Simulation summary

gaseous SCl⁺, triplet, cation of: sulfur monochloride
functional: ωB97X-D3(BJ)
S-Cl distance: 1.867 Å